DFT results

Formula	Symmetry	Case	Theory	Theoretical band gap Eg [eV]
Ir2V(101)	I4_1/amd	11.2 Å slab	DFT-LDA	0.00
GaMgRu	-	(100) slab, ≈10-Å-thick layer with the outermost Ga substituted by In, indices in the ordered crystal's lattice basis	N12	0.00
MoPtNi2	I4/mmm	-	hybrid DFT (HSE06)	0.00
Al2As5In3	C2/m	-	hybrid DFT (HSE06)	0.00
GaInTe2	P-3m1	two-dimensional (2D) nanosheet, N = 2 layers	HSE06+D3	1.61
C3Nb2VW(11-20)	R3m	4.6 Å slab	hybrid DFT (HSE06)	0.00
Cu2Pd2Sn	C2/m	-	DFT (r2SCAN)	0.00
Ga2In2La3(010)	C2/m	6.2 Å slab	hybrid DFT (HSE06)	0.00